DFT results

Crystal; Symmetry; Case; Theory; Remark; Result
diamond cubic silicon; -; Nb at a substitutional site (NbSi), charge: 0 e, spin state: S = 1/2, approximate point group: -42m (D_2d); r²SCAN on HSE06 geometries; -; "total spin population on the Nb atoms 0.76 electrons; total spin population on the Si atoms 0.24 electrons"
reaction CH3C(CH)CH2* + O* → CH3C(CH)CH* + OH* on the W(110) surface; -; -; r²SCAN+rVV10//rev-vdW-DF2; not checked against measurements; surface reaction energy ΔE, each adsorbate in its own cell 0.77 eV
gas-phase reaction Al(CH3)I2 → Al(CH3)I + I; -; -; ωB97M-V//PBE0-D3(BJ); not checked against measurements; ΔH_298K of reaction 336.7 kJ/mol
gaseous Zr(CH2Ph)Cl3; -; name: (benzyl)trichlorozirconium; binary-encounter-Bethe (BEB) theory on Hartree-Fock orbitals with an ωB97M-V threshold; "not checked against measurements; Hartree-Fock's electronic state may differ from DFT's"; "maximum total electron ionization cross section σ_max 27.1 Å²; position of the maximum in the electron ionisation cross-section 74 eV"
Al4Mo; Cm, no. 8; -; RPBE//rev-vdW-DF2; -; E_f -0.24 eV atom⁻¹
SiH(GeH3)(OH)-GeH3 cluster model of SiGe in the second intermediate state of silicon–germanium bond scission by HF2⁻ in water; -; "3 further explicit waters, etchant at 1 mol/L, associative path; at this point: with the bond broken and a new group on the center"; B3LYP-D4/C-PCM; -; "internuclear distance of the scissile Si–Ge bond to the leaving group 3.604 Å; d(Si–F) of the new bond 1.648 Å; angle between the newly bound group and the leaving group at the reaction center 177 deg"
a-InGaZnO (In:Ga:Zn = 4:2:3); -; "O atom (bonded to 1 In, 2 Ga and 1 Zn; 3.00 Å from the defect) at an O vacancy (charge +2; the missing O was bonded to 1 In, 1 Ga and 1 Zn; nearest metals Zn at 2.0 Å, Ga at 2.5 Å, In at 2.5 Å, Zn at 3.2 Å and Ga at 3.6 Å)"; r2SCAN meta-GGA; "not checked against measurements; a learned potential made the glass; without the cell's charged background, about 0.2 eV higher per unit of positive charge; with the core hole its sign may differ"; "initial-state O 1s core-level binding energy shift relative to the O average in the defect-free film 0.58 eV; O 1s binding energy shift without final-state effects, relative to the same atom in the absence of the defect 0.15 eV"
WF⁺ + H + 2e⁻ channel in electron ionization of gaseous WHF; -; -; CCSD(T)//ωB97X-D3(BJ); not checked against measurements; 0 K thermochemical threshold energy 11.06 eV
a-InZnO (In:Zn = 1:5); -; "O atom (bonded to 1 In and 3 Zn; 3.11 Å from the defect) at an O vacancy holding one H (charge +1; as H on metal; the missing O was bonded to 3 In; nearest metals In at 2.1 Å, In at 2.2 Å, In at 2.9 Å, In at 3.5 Å and Zn at 3.6 Å)"; HSE06 on r²SCAN geometries; "such values missed their lab check; a learned potential made the glass"; ¹⁷O quadrupolar coupling constant C_Q 3.61 MHz
O-O dimer formed by self-trapped holes (peroxide, defect charge +2) in an amorphous oxide with cation ratio In:Ga:Zn = 5:1:3; -; on atoms within a few Å of an O site at the VBM, initial bond lengths O–Zn 1.90, 1.94, 1.95 Å and O–In 2.64 Å; HSE06 (relaxed in HSE06); "a learned potential made the glass; not checked against measurements, and a related check on crystals missed; one site in one model"; effective correlation energy U_eff -0.38 eV
reaction tmm* → CH2CCH2* + CH2* on Cu(111); -; tmm: trimethylenemethane; harmonic transition-state theory on optB88-vdW//rev-vdW-DF2; "the same calculation in rev-vdW-DF2 missed its lab check on barriers; the saddle has no imaginary mode on a rigid slab"; "log10(k_1/s⁻¹), forward step, T = 200 °C -8.4; log10(k_1/s⁻¹), forward step, T = 300 °C -4.6; log10(k_1/s⁻¹), forward step, T = 400 °C -2.0; log10(k_rev/s⁻¹) at 300 °C, per site at unit coverages 10.3"
H-covered GaN(0001); -; neutral Si atom on Ga's site, H on three top atoms in four, 1.05 nm² cell; r²SCAN+rVV10; "the polar slab has an unscreened field; the reference has a trapped carrier, so it depends on that one's depth"; "Bader charge of the Si atom (in the top atomic layer (a covered site)) 3.06 e; Bader charge of the Si atom (in the top atomic layer (a threefold site)) 2.36 e; Bader charge of the Si atom (in the third atomic layer) 3.14 e; Bader charge of the Si atom (in the fifth atomic layer) 3.14 e"
amorphous Si3N4 with 4.3 NH2 and 4.3 NH per nm²; -; "Mo(CO)6 adsorbed on a full inhibitor layer of methanesulfonic acid (bound by MeSO3H + NH2* → CH3SO3* + NH3; 3.4 per nm²), less one molecule per cell,, 1.16 nm² cell, gas at 10 Pa"; transition-state theory on ωB97M-V//r²SCAN+rVV10; "not checked against measurements; one patch of a glass that a learned potential made; the slab has a lower form; with estimated vibrations"; log10 of the equilibrium fractional coverage of the molecular (non-dissociated) precursor state at 250 °C, ignoring its reactions -6.1
InGaZnO4 in a low-density amorphous state at 5.53 g/cm³; -; "O atom (bonded to 3 In and 1 Zn; 3.53 Å from the defect) at an O vacancy (charge 0; the missing O was bonded to 1 Ga and 2 Zn; nearest metals Ga at 1.4 Å, Zn at 1.8 Å, Ga at 2.9 Å, Zn at 3.1 Å and Ga at 3.8 Å)"; r2SCAN meta-GGA; "not checked against measurements; a learned potential made the glass; with the core hole its sign may differ"; "initial-state O 1s core-level binding energy shift relative to the O average in the defect-free film -0.12 eV; O 1s binding energy shift without final-state effects, relative to the same atom in the absence of the defect -0.03 eV"
a-InGaZnO (In:Ga:Zn = 1:3:6); -; O atom (bonded to 2 Ga and 2 Zn at 1.92 to 2.01 Å), quenched structure 4, no defects; LAK on r²SCAN geometries; "such values missed their lab check; a learned potential made the glass"; ¹⁷O quadrupolar coupling constant C_Q 2.79 MHz
amorphous In-Ga-Zn oxide (In:Ga:Zn = 4:1:1); -; "Zn atom (bonded to 4 O; 3.73 Å from the defect) at an O vacancy (charge 0; the missing O was bonded to 1 In, 1 Ga and 2 Zn; nearest metals Ga at 1.6 Å, In at 1.7 Å, Zn at 2.4 Å, Zn at 2.5 Å and Zn at 3.5 Å)"; HSE06 on r²SCAN geometries; "such values missed their lab check; a learned potential made the glass; the sign means little, as η is near 1"; C_Q(⁶⁷Zn) -21.9 MHz